DFT results

orthorhombic PbEuZr2O6 (Imm2); r2SCAN+U; Curie point 3.8 K; TMF 4.8 K; asymptotic Curie temperature 4.8 K; spin wave (SW) bandwidth WSW 0.48 meV; spin wave stiffness D 2.0 meV Å²; exchange stiffness coefficient 0.04 pJ/m
rhombohedral YTi6Sn4 (R-3m); r²SCAN; Curie point 232 K; TMF 340 K; asymptotic Curie temperature 340 K; spin wave (SW) bandwidth WSW 290 meV